DFT-r2SCAN run on Th4Sr2H13 (space group No. 25) finished: E_f = -0.6 eV atom⁻¹
r2SCAN+rVV10 run on VCrLiSe4 (space group No. 74) finished: E_f = -0.9 eV atom⁻¹